Computed values

DFT-r2SCAN gives Ti$_2$Fe$_3$Al [P6$_3$/mmc, no. 194] a modulus of rigidity (G) of 86 GPa and a tensile modulus of 214 GPa.
DFT-r2SCAN predicts that VZn$_2$ [I4/mmm, no. 139] has a magnetization M of 0.0 μB/atom.
DFT-r2SCAN gives VO$_2$F [Cc, no. 9] a modulus of rigidity (G) of 29 GPa and a tensile modulus of 68 GPa.
DFT-r2SCAN gives IrMoO$_6$ [P2$_1$/c, no. 14] a volume of 13 A^3/atom.
DFT-r2SCAN gives Y$_2$MnAl$_3$ [R$\bar{3}$m, no. 166] a heat of formation of -0.5 eV/atom.
DFT-r2SCAN predicts that LaNdAl$_2$O$_6$ [I$\bar{4}$2m, no. 121] has a volume of 11 A^3/atom.
DFT-r2SCAN predicts that Sc$_3$InN$_4$ [P6$_3$/mmc, no. 194] has a heat of formation of -1.5 eV/atom.
a photovoltaic cell's simulation (drift-diffusion, with HSE06's gap and AMSET on r2SCAN's bands) predicts that LiBaSr$_2$Sc$_2$GaAs$_2$O$_5$ [I$\bar{4}$m2, no. 119] (light: sun, lifetime: 1, gap: HSE06, bands: semilocal) has a PCE under solar illumination of 16.3 %, an open-circuit voltage under solar illumination of 0.99 V, a short-circuit photocurrent normalised to incident solar power of 205 mA/W and a J–V curve fill factor under solar irradiation of 80 %.
DFT-HSE06 gives SrCu2(BO3)2 [I-42m] a HSE06 mean altermagnetic band splitting of 0.048 eV.
r2SCAN+U gives Fe$_2$MoO$_6$ [Cm, no. 8] a magnetization M of 0.0 μB/atom.
DFT-r2SCAN gives MnHf$_2$TaN$_5$ [P$\bar{1}$, no. 2] a maximum local magnetic moment of 3.70 μB, a spontaneous magnetization of 0.00 T and an E(lowest non-FM order) − E(FM) of -163 meV per magnetic atom.
r2SCAN+rVV10 gives PbAu$_2$O$_5$ [C2/c, no. 15] a magnetization M of 0.0 μB/atom.
DFT-r2SCAN predicts that Mo$_2$ReC$_3$ [P$\bar{6}$2m, no. 189] has a heat of formation of -0.1 eV/atom.
DFT-HSE06 predicts that Mg$_2$Si$_5$N$_8$ [Cc, no. 9] has a calculated E$_g$ (direct) of 4.78 eV.
the RPA on the bulk modulus (on r2SCAN's orbitals) gives Rh$_3$Sn [Pmmn, no. 59] a random phase approximation (RPA) bulk modulus B of 220 GPa.
DFT-r2SCAN gives tetragonal NbO(PO$_4$) a heat of formation of -2.7 eV/atom.
DFT-r2SCAN gives Mn$_2$Co$_2$C [P4/mmm, no. 123] a magnetization M of 0.9 μB/atom.
DFT-r2SCAN gives SrCrSnAs$_2$ [Pbcm, no. 57] a heat of formation of -0.5 eV/atom.
r2SCAN+U predicts that CdInSnMoO$_6$ [R3, no. 146] has a maximum local magnetic moment of 1.76 μB, a spontaneous magnetization of 0.00 T and an E(lowest non-FM order) − E(FM) of -2 meV per magnetic atom.
DFT-r2SCAN predicts that Ba$_3$BiSnO$_4$ [P4/nmm, no. 129] has a ρ$_{calc}$ of 6.87 g/cc, an E$_{coh}$ of 4.64 eV/atom and a DOS(E$_F$) of 0.229 per eV per atom.
DFT-r2SCAN gives Ag$_2$SiO$_3$(O$_2$) [C2/m, no. 12] a maximum local magnetic moment of 0.57 μB, a spontaneous magnetization of 0.00 T and an E(lowest non-FM order) − E(FM) of -3 meV per magnetic atom.
r2SCAN+DMFT at 600 K with J = 0.4 eV and a fixed double counting gives CuV$_2$Se$_4$ [Fd$\bar{3}$m, no. 227] (j: 0.4, double counting: fixed, bands: r2scan, kelvin: 600) a relative DMFT spectral weight of the magnetic ions at the poorer gap edge (taken as 0 for no gap or a gap set by a wide band) of 0.00 %.
r2SCAN+U gives VSiF7 [C2/c] (remark: the magnetic order is undecided) a magnetization M of 0.2 μB/atom.
r2SCAN+rVV10 gives InGaSbAs [P3m1] a volume of 28 A^3/atom.